First-principles data

Hf₅Al₃N(101̄1)/SrAs(101̄0) interface
functional: r2SCAN+rVV10
shortest nearest-neighbor distance across the interface: 2.59 Å
interfacial dipole energy: 0.889 eV

cubic C(110)/AlN(112̄0) interface
functional: r2SCAN+rVV10
shortest nearest-neighbor distance across the interface: 1.46 Å